First-principles data

With r²SCAN, we obtain for monoclinic AlS (P2/m) a calculated E_gap of 2.2 eV.
With DD-RSH-CAM with spin-orbit coupling, we obtain for GaSCl (P213) a calculated E_gap of 5.6 eV.
With HSE, we obtain for orthorhombic B4NpO16Ta3 (C222) a calculated E_gap of 2.9 eV.
With HSE, we obtain for hexagonal ordered In0.5Ga0.5Se (P-6m2) a calculated E_gap of 1.4 eV.
Calculations on Ag2O3 (Fdd2) with HSE yield a calculated E_gap of 1.7 eV.
Calculations on La8LuSc5Al2O24 (P-1) with DD-RSH-CAM with spin-orbit coupling yield a calculated E_gap of 7.2 eV.
With HSE, we obtain for hexagonal Ca3GeMg6Si3Sn (P63) a calculated E_gap of 0.6 eV.
With HSE, we obtain for monoclinic Lu2O7Sn4 (P21) a calculated E_gap of 2.6 eV.
Calculations on orthorhombic CuHS4Ta2 (Pmma) with HSE06+D3 yield a calculated E_gap of 1.1 eV.
Calculations on MgTiMoO6 (P21212) with r2SCANh yield a calculated E_gap of 3.6 eV.
With r2SCAN+rVV10, we obtain for orthorhombic Ba3SiTe5 (Pnma) a calculated E_gap of 1.5 eV.
With r2SCAN+rVV10, we obtain for NaB7PO2N7F2 (P-1) a calculated E_gap of 4.2 eV.